First-principles data

When gaseous AlH2(NH2) (name: amidodihydridoaluminium) is calculated with binary-encounter-Bethe (BEB) theory on G0W0 levels//ωB97X-D3(BJ) (remark: this method missed its lab check), the peak total electron-impact ionisation cross-section is 6.77 Å². When gaseous SiBr(NMe2)3 (name: bromotris(dimethylamino)silane) is calculated with G0W0@ωB97X-D3(BJ)//ωB97X-D3(BJ) (remark: not checked against measurements), the negative of the energy of occupied level 13 relative to vacuum, counted from the highest, degenerate levels grouped is 20.4 eV, the negative of the energy of occupied level 14 relative to vacuum, counted from the highest, degenerate levels grouped is 21.2 eV, the negative of the energy of occupied level 15 relative to vacuum, counted from the highest, degenerate levels grouped is 23.0 eV, the negative of the energy of occupied level 16 relative to vacuum, counted from the highest, degenerate levels grouped is 23.2 eV, the negative of the energy of occupied level 17 relative to vacuum, counted from the highest, degenerate levels grouped is 27.6 eV and the negative of the energy of occupied level 18 relative to vacuum, counted from the highest, degenerate levels grouped is 28.2 eV. We ran r2SCAN-D4//rev-vdW-DF2 on solid Ga(C14H23N2O2)(Me)2 (C14H23N2O2 has SMILES CC(C1=NC(C(C)C)CO1)=C1[N-]C(C(C)C)CO1) (molecular crystal, space group P212121, 8 formula units per primitive cell, hypothetical packing copied from the Al analogue) (remark: the same calculation in rev-vdW-DF2 missed its lab check on differences between like compounds) and found that its static sublimation energy without vibrational contributions is 107.1 kJ mol⁻¹, its ΔH_subl at 298 K (est., static energy less 2RT) is 102.2 kJ mol⁻¹ and its van der Waals (D4) contribution to the static-lattice sublimation energy is 72.4 kJ mol⁻¹. We ran harmonic transition-state theory on r2SCAN+rVV10//rev-vdW-DF2 on the reaction Al(CH3)F2* → Al(CH3)F* + F* on Al-terminated D023-ZrAl3(110) (remark: the same calculation in rev-vdW-DF2 missed its lab check on barriers) and found that its log10(k_1/s⁻¹), forward step, T = 200 °C is 7.6, its log10(k_1/s⁻¹), forward step, T = 300 °C is 8.7, its log10(k_1/s⁻¹), forward step, T = 400 °C is 9.4, its lg(k_rev/s⁻¹) at 300 °C, site-normalised, unit coverages is 10.5 and its log10 of the reactive sticking probability at 300 °C is 0.0. We ran rev-vdW-DF2 on solid Sr(C13H22N)2 (C13H22N has SMILES Cc1c(C)c(CCN(C)C)[c-](C)c1C) (molecular crystal, space group R-3c, 6 formula units per primitive cell, hypothetical packing copied from the Ba analogue) (remark: this method missed its lab check on differences between like compounds; this functional's sublimation energies depend on the pseudopotentials) and found that its static sublimation energy without vibrational contributions is 159.6 kJ mol⁻¹, its ΔH_subl at 298 K (est., static energy less 2RT) is 154.6 kJ mol⁻¹, its rigid-molecule static sublimation energy (in-crystal molecular geometry) is 163.8 kJ mol⁻¹ and its energy change on relaxing an isolated molecule from its crystal geometry is -4.2 kJ mol⁻¹. When a silicon–silicon defect pair (Si_Hf–Si_Hf) in o-hafnium(IV) oxide [Pca21] (charge -2, C1 symmetry, local vibrational mode: the highest of 7) is calculated with r2SCAN meta-GGA, the fraction of the mode's kinetic energy on the defect Si atom that is closer to its nearest O is 0.36, the fraction of the mode's kinetic energy on one O atom 1.66 Å from the defect Si atom is 0.28, the fraction of the mode's kinetic energy on one O atom 1.63 Å from the defect Si atom is 0.22, the fraction of the mode's kinetic energy on one O atom 1.69 Å from the defect Si atom is 0.03, the fraction of the mode's kinetic energy on one O atom 1.64 Å from the defect Si atom is 0.03 and the fractional contribution to the mode's kinetic energy from the defect silicon atom whose nearest oxygen neighbour is further away is 0.02. When the activated complex in the gas-phase protolytic reaction between BBr3 and (CH3)2NNH2 that yields BBr2NHN(CH3)2 and HBr (singlet reaction channel) is calculated with ωB97X-D3(BJ), the B-Br distance (breaking bond) is 2.94 Å, the Mayer bond order for the B-Br bond being cleaved is 0.28, the H-N distance (breaking bond) is 1.16 Å, the Mayer bond order for the H-N bond being cleaved is 0.56, the d(B–N) of the forming bond is 1.52 Å and the Mayer bond order of the forming B-N bond is 1.03. We ran transition-state theory on r2SCAN+rVV10 on a single Ni adatom at an A step (with a square microfacet) of Cu(111) (remark: this method missed its lab check on barriers) and found that its ledge-diffusion hop rate per path along the step bottom at 25 °C is 390000 s⁻¹, its ledge-diffusion hop rate per path along the step bottom at 100 °C is 1e+07 s⁻¹, its ledge-diffusion hop rate per path along the step bottom at 250 °C is 4.2e+08 s⁻¹ and its ledge-diffusion hop rate per path along the step bottom at 400 °C is 3.3e+09 s⁻¹. We ran r2SCAN+rVV10 on a t-Hf0.5Zr0.5O2 (101) slab in vacuum (P42/nmc, 6 cation layers) (orientation indexed in a 3.6 × 3.6 × 5.2 Å cell, Hf/Zr plane-by-plane ordering, bare, Nd_Hf (2) with V_O (1) per 45 Å² cell, dopants in the middle of the film) (remark: not checked against measurements; includes the doped film's leaving its phase) and found that its Nd solution energy with hexagonal Nd2O3 as source and monoclinic HfO2 as sink is -0.470 eV per Nd and its absolute difference in vacuum-level step between the doped and undoped films is 0.42 eV. We ran LDA on r2SCAN+rVV10 geometries on a shorted metal-ferroelectric-metal structure of Pca2_1 ZrO2(001) with W(110) as top and bottom electrodes (8 cation planes thick, bcc W strained to fit the film, abrupt single-domain model, polarization counted from cubic fluorite, with 1 O removed for each outermost cation at its top interface, polarized away from the top interface) (remark: not checked against measurements) and found that its Δ(E_CBM − E_F) at the top interface relative to the stoichiometric termination is -0.28 eV. When an N vacancy with added H and F near the interface of Al2O3 on GaN(0001) (depth 1.5 Å in the GaN, Ga-polar (0001) face against Al2O3, interface 1) is calculated with HISS (remark: one site in one model; the defect moves or rebonds away from this site; includes a wider rearrangement of the stack; not checked against measurements), the E_b relative to isolated H and F atoms (positive if bound), charge state q = +1 before and after binding is 5.97 eV. We ran rev-vdW-DF2 on an ordered monolayer of the thiol C11H24S (R-SH → RS* + ½ H2, R = undecyl) on pristine (111) facet of Ir (2-molecule cell, 4.49 molecules/nm²) (remark: this kind of calculation missed its lab check) and found that its z_max(molecules) − z_max(uncoated surface), excluding H atoms is 13.1 Å. We ran LAK on r2SCAN geometries on an O atom (bonded to 1 In and 2 Ga; 2.95 Å from the defect) at an O vacancy holding one H (charge -1; as H on metal; the missing O was bonded to 3 Ga; nearest metals Ga at 1.8 Å, Ga at 1.8 Å, Ga at 2.0 Å, Ga at 3.3 Å and Ga at 3.6 Å) in amorphous InGaO_x (In/Ga = 1/5) (remark: such values missed their lab check; a learned potential made the glass; metals trap two of the electrons, and in HSE06 such forms are almost never as stable as charge +1) and found that its ¹⁷O quadrupole coupling C_Q (eQV_zz/h) is 5.61 MHz. When the elementary step CH2CCCCH* → CH2CCC* + CH* on CoSi2(110) with mixed Co/Si termination is calculated with optB88-vdW//rev-vdW-DF2 (remark: not checked against measurements), the reaction energy with each species adsorbed separately is 0.20 eV. When the ligand transfer F* + Si(CH3)3(NMe2) → NMe2* + SiF(CH3)3, which hands NMe2 to a top Zr atom (originally bonded to 5 F and 3 O) on fluorinated m-ZrO2(-111) with 18.0 F/nm² (surface area of 1.33 nm² per cell) is calculated with r2SCAN+rVV10 (remark: the starting site has a lower form; the surface is metastable, as it has a lower form), the r(N-Zr) at the TS, bond formed is 2.22 Å, the r(Si-F) at the TS, bond formed is 1.85 Å, the r(Si-N) at the TS, bond broken is 2.24 Å, the r(F-Zr) at the TS, bond broken is 2.12 Å and the lower bound for the TS imaginary mode (magnitude) is 128 cm⁻¹. We ran r2SCAN with HSE06 band edges + a polaron self-interaction correction on Rh on Al's site in InAl3As4 [P-43m] (an ordered alloy, in the growth that favours it most, with chemical potentials relative to the elements of -1.3 eV for Rh and -1.03 eV for Al) (remark: not checked against measurements) and found that its formation energy at the VBM for charge state +1 is 2.05 eV. When bulk GaP (F-43m) in which C substitutes for 6.25% of the Ga (N_C = 1.5×10²¹ cm⁻³) (neutral dopants on a regular lattice, r2SCAN cell of the dopant-free crystal, SOC off) is calculated with LAK on r2SCAN geometries (remark: not checked against measurements; one dopant per cell can't show mixed charge states), the number of itinerant carriers in the host bands per dopant is 0.00. We ran harmonic transition-state theory on optB88-vdW//rev-vdW-DF2 on the reaction Ni(iPr-amd)2* → Ni(CH3CH(CH3)NC(CH3)NC(CH3)CH3)(iPr-amd)* + H* on Al/Ni-terminated NiAl(110) precovered with 1.8 CH3CH(CH2)CH3 per nm² (1.64 nm² cell, iPr-amd: N,N'-diisopropylacetamidinate) (remark: the same calculation in rev-vdW-DF2 missed its lab check on clean surfaces' barriers; may be too fast, as any rise to the separated fragments isn't counted) and found that its log10(k_1/s⁻¹), forward step, T = 200 °C is 2.4, its log10(k_1/s⁻¹), forward step, T = 300 °C is 4.5 and its log10(k_1/s⁻¹), forward step, T = 400 °C is 5.9. When a Ga DB (N_3 back-bonds) with added O near the Al2SiO5/GaN(0001) interface (depth 0.8 Å in the GaN, Ga-polar (0001) face against Al2SiO5, interface 1) is calculated with HSE06 hybrid DFT (remark: one site in one model; the passivant also bonds to other atoms), the net magnetic moment (spin only) in charge state 0 is 1 Bohr magnetons, the distance from the O atom to its nearest bonded neighbor, Al, in the 0 charge state is 1.836 Å, the Q(O) from IAO analysis, charge state 0 is -0.53 e and the largest local magnetic moment by Hirshfeld analysis, on O, charge state 0 is 0.67 Bohr magnetons. We ran DFT (PBEsol) on the band of the symmetric C-H stretch of CH2 bonded to C and Ru (2 modes per cell) at the reacting site after the step Ru(dmbd)(CO)3 → Ru(dmbd)(CO)2* + CO (dmbd = 2,3-dimethylbutadiene) on α-Al2O3(0001) (hydroxylated, bridging OH: 15.3 nm⁻²) (in-plane cell area of 1.4 nm²) (remark: such values missed their lab check in r2SCAN+rVV10; the product may have lower forms) and found that its intensity-weighted average harmonic wavenumber is 2999 cm⁻¹. We ran PW6B95-D3(BJ)//ωB97X-D3(BJ) on the gas-phase ligand exchange MoI4 + SiCl4 → MoClI3 + SiCl3I (remark: not checked against measurements) and found that its enthalpic barrier at 298 K from infinitely separated reactants along the triplet reaction path is 93.3 kJ mol⁻¹. When an In atom (bonded to 5 O; 3.17 Å from the defect) at an O vacancy holding two H (charge 0; as two H on metals; the missing O was bonded to 1 In, 1 Ga and 2 Zn; nearest metals Ga at 1.6 Å, Zn at 1.9 Å, In at 2.5 Å, Zn at 2.7 Å and Zn at 3.4 Å) in amorphous oxide with a metal composition of In:Ga:Zn = 4:2:3 is calculated with r2SCAN meta-GGA (remark: not checked against measurements; a learned potential made the glass; with the core hole its sign may differ), the In 1s binding energy shift in the initial-state approximation, relative to the In mean in the pristine film is -0.11 eV and the initial-state ΔBE(In 1s) vs. the same atom without the defect is -0.29 eV. When the transfer of one chlorine atom from SiHCl3* to the surface, leaving SiHCl2*, on CoSi(100) (Co/Si-terminated, 3.4 preadsorbed CH2CHCH2/nm²) (in-plane cell area 1.17 nm²) is calculated with harmonic transition-state theory on RPBE//rev-vdW-DF2 (remark: the layer rearranges into a higher form than its reference, and a lower one may exist; the barrier may be too high, as the path starts above the reactants' lowest state; the barrier may be too low, as DFT didn't follow the whole path; the reactant is unbound in this method, so this means little), the log10(k_1/s⁻¹), forward step, T = 200 °C is 4.6, the log10(k_1/s⁻¹), forward step, T = 300 °C is 6.0 and the log10(k_1/s⁻¹), forward step, T = 400 °C is 7.0. We ran PBEsol at r2SCAN's lattice on an oxygen-for-arsenic substitution (O_As) in zinc blende aluminium arsenide [F-43m] (charge +1, C3v symmetry, local vibrational mode: the 2nd highest of 5) (remark: the structure may be metastable in r2SCAN; may lie within the host's longitudinal optical band) and found that its vibrational wavenumber in the harmonic approximation using a cell with 64 sites and a single k point is 405 cm⁻¹.